DFT results

MgCd₂SeTe₂ (C2)
functional: DFT-PBEsol
softest optical mode frequency at q = 0 (negative if unstable): 24.71 cm^-1
average κ_L at room temperature: 1.015 W/mK
average lattice thermal conductivity of the isotopically pure crystal at room temperature: 1.019 W/mK

GaB₂As₃ (Imm2)
functional: DFT-PBEsol
calculated minimum direct band gap: 0.690 eV

HfTaCN (R3m)
functional: DFT-PBEsol
N(E) within ~0.2 eV of E_F: 0.291 states/eV per atom
average Fermi velocity: 7.853 10⁵ m/s
direction-averaged Drude plasma frequency: 7.002 eV
ħω_p,ab: 7.592 eV
ħω_p,c: 5.637 eV
ρ_0λ averaged over transport directions: 8.844 10⁻¹⁶ Ω m²

In₃BN₂P₂ (P4̄m2), under biaxial strain of +0.75% in the (001) plane
functional: PBEsol+D3
N(E) within ~0.2 eV of E_F: 0.107 states/eV per atom

InLi₂RbBr₅Cl (P1)
functional: DFT-r2SCAN
total (electronic + ionic) dielectric constant: 7.1

Bi₂In₄Sr (C2/m)
functional: WC
N(E) within ~0.2 eV of E_F: 0.513 states/eV per atom

Au₂AgTeSe₃Cl (Cm)
functional: AK13
remark: doubtful
mean high-frequency relative permittivity: 8.230
mean long-wavelength refractive index: 2.869

L12 Pt₃V
functional: DFT (LDA)
remark: doubtful
total magnetic moment per atom: 0.31 Bohr magnetons per atom
lab value: saturation moment per atom 0.0253 μB (Cu3Au type, atomically ordered)

NiAs-type SnPt (P6₃/mmc)
functional: DFT-HSE06
calculated band gap E_g: 0.00 eV
lab value: band gap 0 eV (B8_1, a metal, no gap)

Y2AlGaN4 (C2/m)
functional: DFT-PBEsol
remark: without LO-TO splitting
top zone-centre optical mode: 604 cm^-1

IrSnTe (P21/c), -3% biaxial strain in the (001) plane
functional: DFT-r2SCAN
first-shell Te bond distance (max.): 2.874 Å
relative change in the (001) interplanar spacing: 1.958 %

Rh₂LaB₂N (I4/mmm)
functional: RPA@r2SCAN
E_f: -0.94 eV per atom